DFT results

La2Ni2Ag (P4/mbm) by r²SCAN → ωp 3.20 eV, Fermi-surface rms average of vF 3.23 ×10⁵ m/s, ρ·λ 16.9 ×10⁻¹⁶ Ω m², plasma frequency along the direction where it is lowest 3.19 eV, ħω_p (max) 3.20 eV, best-axis ρλ 15.8 ×10⁻¹⁶ Ω m²
SrAu2Bi3 (C2/m) by r2SCAN+rVV10 → ωp 3.53 eV, Fermi-surface rms average of vF 4.81 ×10⁵ m/s, ρ·λ 20.9 ×10⁻¹⁶ Ω m², plasma frequency along the direction where it is lowest 2.86 eV, ħω_p (max) 3.89 eV, best-axis ρλ 18.2 ×10⁻¹⁶ Ω m²
La6GeAs5 (C2/m) by r2SCAN+rVV10 → ωp 2.40 eV, Fermi-surface rms average of vF 3.28 ×10⁵ m/s, ρ·λ 29.8 ×10⁻¹⁶ Ω m², plasma frequency along the direction where it is lowest 2.29 eV, ħω_p (max) 2.50 eV, best-axis ρλ 27.6 ×10⁻¹⁶ Ω m²
Sc5Ga2Sb2 (Cmce) by r²SCAN → ωp 1.21 eV, Fermi-surface rms average of vF 1.78 ×10⁵ m/s, ρ·λ 65.9 ×10⁻¹⁶ Ω m², plasma frequency along the direction where it is lowest 0.82 eV, ħω_p (max) 1.44 eV, best-axis ρλ 46.3 ×10⁻¹⁶ Ω m²
Gd2Fe12P7 (Pm) by r²SCAN → ωp 1.19 eV, Fermi-surface rms average of vF 1.25 ×10⁵ m/s, ρ·λ 47.5 ×10⁻¹⁶ Ω m², plasma frequency along the direction where it is lowest 1.00 eV, ħω_p (max) 1.39 eV, best-axis ρλ 36.3 ×10⁻¹⁶ Ω m²
La4Pt3Ga (Pmm2) by r²SCAN → ωp 3.27 eV, Fermi-surface rms average of vF 3.68 ×10⁵ m/s, ρ·λ 19.0 ×10⁻¹⁶ Ω m², plasma frequency along the direction where it is lowest 2.27 eV, ħω_p (max) 3.82 eV, best-axis ρλ 14.5 ×10⁻¹⁶ Ω m²
Cu6InGa (Pmm2) by r²SCAN → ωp 7.77 eV, Fermi-surface rms average of vF 9.81 ×10⁵ m/s, ρ·λ 8.40 ×10⁻¹⁶ Ω m², plasma frequency along the direction where it is lowest 7.10 eV, ħω_p (max) 8.49 eV, best-axis ρλ 7.39 ×10⁻¹⁶ Ω m²
YAgGa3 (I4mm) by r²SCAN → ωp 4.20 eV, Fermi-surface rms average of vF 9.42 ×10⁵ m/s, ρ·λ 27.1 ×10⁻¹⁶ Ω m², plasma frequency along the direction where it is lowest 2.41 eV, ħω_p (max) 4.86 eV, best-axis ρλ 20.6 ×10⁻¹⁶ Ω m²
ZrRhPdGa (F-43m) by r²SCAN → ωp 4.23 eV, Fermi-surface rms average of vF 4.05 ×10⁵ m/s, ρ·λ 11.9 ×10⁻¹⁶ Ω m²
Zr2RhAl (Amm2) by r²SCAN → ωp 3.39 eV, Fermi-surface rms average of vF 3.46 ×10⁵ m/s, ρ·λ 16.0 ×10⁻¹⁶ Ω m², plasma frequency along the direction where it is lowest 2.65 eV, ħω_p (max) 3.98 eV, best-axis ρλ 13.0 ×10⁻¹⁶ Ω m²
cubic Laves phase HfCr2 by r²SCAN → ωp 1.79 eV, Fermi-surface rms average of vF 2.19 ×10⁵ m/s, ρ·λ 35.8 ×10⁻¹⁶ Ω m²
ordered YSe0.25S0.75 (Pm-3m) by r²SCAN → ωp 6.50 eV, Fermi-surface rms average of vF 8.72 ×10⁵ m/s, ρ·λ 10.6 ×10⁻¹⁶ Ω m²